compound  space group  case  functional  remark  result
ordered In<sub>0.2</sub>Al<sub>0.8</sub>P<sub>0.8</sub>As<sub>0.2</sub>  R3m  neutral missing As atom, vs. pure elements, 40 atoms/cell  r2SCAN+D3(BJ)-ATM  -  formation energy 4.47 eV
V<sub>2</sub>Pd  Fd-3m  neutral N interstitial, 24-atom simulation cell  r2SCAN+D3(BJ)+SOC  -  density of states within about 0.4 eV of the Fermi level 0.845 states/eV per atom
Mg6InGa5  C2/m  -  LDA  doubtful: it includes the strain energy of another functional's geometry  formation energy -0.14 eV per atom
Ga5AlP5As  P3m1  neutral As-on-Ga antisite (site 3 of 5), 48-atom cell, from the pure elements  HSE06  doubtful: it includes the strain energy of another functional's geometry  formation energy 2.76 eV
Ca<sub>2</sub>MgCo<sub>2</sub>  C2/m  -  PBEsol+DMFT  -  largest lasting moment of a d shell in the paramagnet 0.658 μB; largest instantaneous moment of a d shell 1.420 μB; mass enhancement of the quasiparticles 2.163
MgLu<sub>2</sub>Ge<sub>2</sub>  P4/mbm  -  optB88-vdW  doubtful: it includes the strain energy of another functional's geometry  formation energy -0.64 eV per atom
ScZnSn  Pnma  -  r²SCAN  -  lattice constant a 6.796 Å; lattice constant b 4.298 Å; lattice constant c 8.278 Å; density 6.292 g/cm³; mean distance to the nearest neighbour 2.771 Å; shortest distance between two atoms 2.640 Å
CaYRh<sub>4</sub>Sn<sub>2</sub>  P-6m2  -  r2SCAN+SOC  -  calculated band gap 0.00 eV
BaAg<sub>2</sub>Ge<sub>2</sub>  -  (100)-oriented film, ~9 Å thick, outermost Ag replaced by Au  LDA  doubtful  density of states within about 0.2 eV of the Fermi level 0.524 states/eV per atom
CrFeCo<sub>2</sub> (100)  I-4m2  d<sub>slab</sub> = 6.9 Å  PBEsol  doubtful  mean distance to the nearest neighbour 2.387 Å; distance between the film's outermost nuclei 5.237 Å; shortest distance between two atoms 2.359 Å
ScAg8  I4/mmm  (110) surface, 18.3 Å film  LDA  doubtful: it includes the strain energy of another functional's geometry  surface energy 1.22 J/m²
ordered PbCdS<sub>1.5</sub>Te<sub>0.5</sub>  Pm  neutral Te-on-S antisite defect (site 2 of 3), 32-atom simulation cell  HSE06  -  calculated widest gap near the Fermi level 1.449 eV; calculated gap between filled and empty levels 1.449 eV
PtPd5P  P4/mmm  -  r²SCAN  -  density of states within about 0.4 eV of the Fermi level 0.656 states/eV per atom
V3Zn2N  P4132  neutral O interstitial, 24-atom cell  r²SCAN  -  largest shift of a host atom 0.358 Å
NbPd<sub>2</sub>  -  (110)-oriented film, thickness t ≈ 9 Å  HSE06  -  calculated band gap 0.00 eV
Ga2Al5PAs6  Cm  neutral Al vacancy (site 4 of 5), 28-atom cell  HSE06  doubtful  net spin moment of the cell 0.500 μB; largest spin moment on one atom 0.101 μB